DFT results

At the HSE06 hybrid DFT level, an O vacancy with 2 N in place of 2 O beside it near the interface of amorphous Al2O3 on β-Ga2O3(-201) (depth 1.1 Å in β-Ga2O3 (from interface 1)) (remark: one site in one model; a metastable level; this method missed its lab check) shows a transition level above valence band of β-Ga2O3 (0/-1) of 3.36 eV and a transition level above valence band of β-Ga2O3 (-1/-2) of 3.15 eV.